First-principles data

BiAgBaSeS2 (space group #6) by MACE-MPA-0+D3(BJ) (machine-learned potential) → mean atomic volume 26.8 Å³/atom
potassium polonide (space group #139) by r²SCAN+D3(BJ)-ATM → mean atomic volume 47.6 Å³/atom